First-principles data

With DD-RSH-CAM, we obtain for Mg-site P in rutile MgF2 a highest stable charge of 3 e and a lowest stable charge of -3 e. Calculations on S-site As in Ge4Se3S (P-1) (ordered alloy) with DD-RSH-CAM (remark: this method missed its lab check) yield a highest stable charge of 0.00 e and a lowest stable charge of -1 e. With HSE06, we obtain for As at an interstitial site in t-Te (remark: a lower state may be missing; a charge may not be stable; a further charge may be stable; this method missed its lab check) a highest stable charge of 3 e. Calculations on Si-site Sn in α-quartz SiO2 (P3_221) with r2SCAN with HSE06 band edges yield a highest stable charge of 1 e and a lowest stable charge of -2 e. Calculations on Sn-site Nb in romarchite (SnO) with DD-RSH-CAM (remark: a charge may not be stable; this method missed its lab check) yield a highest stable charge of 2 e. Calculations on Cl at an interstitial site in 4H-SiC with r2SCAN with HSE06 band edges (remark: a lower state may be missing) yield a highest stable charge of 1 e and a lowest stable charge of -1 e. Calculations on K at an interstitial site in cubic diamond (C) with r2SCAN with HSE06 band edges (remark: the carriers may be the host's own; a lower state may be missing; a further charge may be stable) yield a highest stable charge of 1 e and a lowest stable charge of 0.00 e. Calculations on intralayer B interstitial in free-standing monolayer 2H-WS2 with HSE06 yield a highest stable charge of 1 e and a lowest stable charge of -1 e. Calculations on O-site C in tetragonal HfO2 with DD-RSH-CAM yield a highest stable charge of 6 e and a lowest stable charge of -2 e. Calculations on Se-site P in sphalerite ZnSe with DD-RSH-CAM (remark: a lower state may be missing; a charge may not be stable; a further charge may be stable; this method missed its lab check) yield a highest stable charge of 1 e. Calculations on interstitial Na in ZrO2 (P42/nmc) with HSE06 (remark: a lower state may be missing; a further charge may be stable; this method missed its lab check) yield a highest stable charge of 1 e and a lowest stable charge of 0.00 e. Calculations on Ta at an interstitial site in corundum (Al2O3) with r2SCAN with HSE06 band edges (remark: a lower state may be missing; the guest may have taken a host atom's site) yield a highest stable charge of 5 e. Calculations on Al-site Sb in In3AlAs4 (P-43m) (ordered alloy) with r2SCAN+rVV10 with HSE06 band edges yield a highest stable charge of 2 e and a lowest stable charge of 0.00 e. With r2SCAN with HSE06 band edges, we obtain for Mn at an interstitial site in β-Si3N4 (remark: a lower state may be missing) a highest stable charge of 2 e. With DD-RSH-CAM, we obtain for N-site Cl in hexagonal GaN (remark: a further charge may be stable) a highest stable charge of 2 e and a lowest stable charge of 0.00 e. Calculations on Be-site Hf in wurtzite BeO with DD-RSH-CAM (remark: a further charge may be stable) yield a highest stable charge of 2 e and a lowest stable charge of -4 e.